First-principles data

With r²SCAN, we obtain for Ba2Y5Mg6 in I4/mmm (remark: the magnetic order is undecided) a magnetic moment of 0.0 μB/atom. With r²SCAN, we obtain for Mg3Ru2 in P4132 a magnetic moment of 0.0 μB/atom.